formula  symmetry  case  functional  result
orthorhombic ordered Zn$_{0.5}$Cd$_{0.5}$S$_{0.25}$Se$_{0.5}$Te$_{0.25}$  Amm2  -  PBEsol  median energy of optical transitions 4.665 eV
trigonal Mg$_{2}$SiS$_{4}$  P$\bar{3}$m1  uniaxially strained by +1% along [11$\bar{2}$0]  LDA  calculated band-gap energy 2.02 eV